According to optB88-vdW, an isolated sheet of Ge2STe (space group Pmc21) (2L) (remark: doubtful) has an ionization potential of 4.52 eV.
At the r2SCAN+rVV10 level, a NaP(001) slab (space group P212121) (15.1-Å-thick slab) shows an ionization potential of 2.63 eV.
According to LDA, a V3SrO8(110) slab (space group C2/m) (14.0-Å-thick slab) has an ionization potential of 4.79 eV.
According to vdW-DF3-opt1, an isolated sheet of WAg2Se4 (space group I-42m) (2L) has an ionization potential of 5.28 eV.
According to HSE06, a SrGeV2O8(110) slab (space group C2/m) (9.2-Å-thick slab) has an ionization potential of 9.32 eV.
According to PBEsol, a Zn2MgF6(10-10) slab (space group P-31m) (13.3-Å-thick slab) has an ionization potential of 7.77 eV.
At the BEEF-vdW level, a Cu2MgSiS2Se2(110) slab (space group Fmm2) (5.5-Å-thick slab) shows an ionization potential of 6.08 eV.
At the r²SCAN level, a RbCl2(100) slab (space group I4/mmm) (9.0-Å-thick slab) shows an ionization potential of 6.26 eV.
At the HSE06 level, a rock-salt PbPo(110) slab (9.3-Å-thick slab) shows an ionization potential of 4.85 eV.
According to HSE06, an IrScO4(001) slab (space group P21/c) (10.5-Å-thick slab) has an ionization potential of 6.16 eV.
At the PBEsol+D3 level, an AlNaSe2(110) slab (space group I-42d) (4.7-Å-thick slab) shows an ionization potential of 5.35 eV.
At the PBEsol level, a ZnCu2Sr2O2Se2(100) slab (space group I4/mmm) (8.1-Å-thick slab) shows an ionization potential of 3.90 eV.
According to r²SCAN, a ZnAgPO4(100) slab (space group I-4) (5.1-Å-thick slab) has an ionization potential of 6.97 eV.
At the PBEsol level, the (001) surface of monoclinic wolframite-type CuWO4 (space group P2/c) (5.0 Å film) (remark: not the ground state) shows an ionization potential of 7.16 eV.
According to LDA, the (001) surface of Tl2Pd3Se4 (space group Fmmm) (12.0 Å film) has an ionization potential of 4.81 eV.
According to PBEsol, an AgKC2(110) slab (space group P4/mmm) (6.0-Å-thick slab) has an ionization potential of 5.27 eV.
At the PBEsol level, a GaScO3(10-10) slab (space group P63/mmc) (11.4-Å-thick slab) shows an ionization potential of 4.92 eV.
According to HISS, an Al2BaTe4(101) slab (space group P4/nbm) (13.1-Å-thick slab) has an ionization potential of 6.08 eV.
At the PBEsol level, the (010) surface of Ag2GeSSe2 (space group Cmc21) (10.7 Å film) shows an ionization potential of 5.40 eV.
According to PBEsol, a Pb2SeTe(100) slab (space group Pmmn) (8.8-Å-thick slab) has an ionization potential of 4.62 eV.
According to PBEsol, a thin film exposing the (001) face of MgCaF4 (roughly 8 angstroms thick, using the ordered phase's crystallographic axes, outermost fluorine atoms replaced by bromine) has an ionization potential of 7.05 eV.
At the PBEsol level, a delta-Zr3Y4O12(10-11) slab (9.6-Å-thick slab) shows an ionization potential of 5.39 eV.
At the PBEsol level, the (100) surface of Mg2CdZnSe4 (space group I-42m) (14.8 Å film) shows an ionization potential of 5.94 eV.
At the rev-vdW-DF2 level, an isolated sheet of Sn2TeS6 (space group P-31m) (1-layer) shows an ionization potential of 6.29 eV.